First-principles data

crystal	symmetry	system	method	result
FePt$_4$Ni$_4$(100) surface	I4/mmm	7.8 Å thick layer	DFT (PBEsol)	density of states within about 0.2 eV of the Fermi energy 1.289 states/eV per atom; spin polarisation near the Fermi level -41.42 %; largest atomic spin magnetic moment 2.911 μ_B
PdNiAuIn$_2$	P3m1	-	HSE06 hybrid DFT	density of states within about 0.2 eV of the Fermi energy 0.360 states/eV per atom